DFT results

monoclinic HfO2 [P2_1/c, monoclinic], C atom occupying an O lattice site paired with a S atom occupying an O lattice site (C(O)–S(O)) by hybrid DFT (HSE06) (remark: a level of C_O–S_O may be missing) -> metastable transition level above valence band (+3/+2) 2.12 eV, metastable transition level below conduction band (+3/+2) 3.57 eV, metastable transition level above valence band (0/-1) 4.25 eV, metastable transition level below conduction band (0/-1) 1.43 eV, metastable transition level above valence band (-1/-2) 3.41 eV, metastable transition level below conduction band (-1/-2) 2.28 eV